Calculated properties

1. CaMgIn in I4/mmm, #139: r2SCAN E_f -0.37 eV/atom
2. ordered In0.2Ga0.8As in Imm2, #44: LDA (remark: doubtful: it includes the strain energy of another functional's geometry) E_f -0.29 eV/atom
3. ZrNi6P4 in P-6m2, #187: PBEsol E_f -0.75 eV/atom
4. MgCu2VTe4 in I-42m, #121: optB88-vdW (remark: doubtful: it includes the strain energy of another functional's geometry) E_f -0.25 eV/atom
5. ordered GaP0.2Sb0.8 in Cm, #8: optB88-vdW (remark: doubtful: it includes the strain energy of another functional's geometry) E_f -0.17 eV/atom
6. CaAgAsO4 in I-4: PBEsol E_f -1.60 eV/atom
7. ZrSn2S3Se3 in P3m1, #156: PET-OMat-S+D3(BJ) (machine-learned potential) E_f -0.82 eV/atom
8. ScPdPtZn in F-43m, #216: HSE06 E_f -1.04 eV/atom
9. HfAgInSn in Pmmm: OFR2 E_f -0.14 eV/atom
10. Au4Pb4BiSb3 in P-43m, #215: PET-OMAD-S (machine-learned potential) E_f -0.04 eV/atom
11. GaBNAs in P-6m2, #187: SevenNet-0+D3(BJ) (machine-learned potential) (remark: doubtful: it relaxed to a cell whose proportions differ from the given one's by over 8%) E_f 0.18 eV/atom
12. Mg4SSeTe2 in R3m, #160: rMS-RPBEl (remark: doubtful: it includes the strain energy of another functional's geometry) E_f -1.08 eV/atom
13. LiIrS2 in P3m1, #156: r2SCAN E_f -0.83 eV/atom
14. Ta2CSi in Pmc21: HSE06 E_f -0.22 eV/atom
15. LaSb2O4I in P4/mmm, #123: SevenNet-0 (machine-learned potential) E_f -1.95 eV/atom
16. LaRuIn5 in P4/mmm: HSE06 E_f -0.44 eV/atom
17. CsRbMg2As2 in P4mm, #99: PBEsol+D3(BJ) (remark: doubtful: it includes the strain energy of another functional's geometry) E_f -0.69 eV/atom
18. Cu2AlInW4O16 in C2, #5: LDA (remark: doubtful: it includes the strain energy of another functional's geometry) E_f -2.27 eV/atom
19. LaGaOS2 in Pca21: LDA (remark: doubtful: it includes the strain energy of another functional's geometry) E_f -2.11 eV/atom
20. Al2B4N3P3 in C222: PBEsol E_f -0.46 eV/atom
21. La2TiNbGe2 in P-4m2, #115: r2SCAN E_f -0.66 eV/atom
22. Sn2As2Te5 in P-3m1, #164: LDA (remark: doubtful: it includes the strain energy of another functional's geometry) E_f -0.11 eV/atom
23. KNa2P in Fm-3m: LDA (remark: doubtful: it includes the strain energy of another functional's geometry) E_f -0.38 eV/atom
24. CsLiCdTe2 in I-4m2, #119: PBEsol E_f -0.88 eV/atom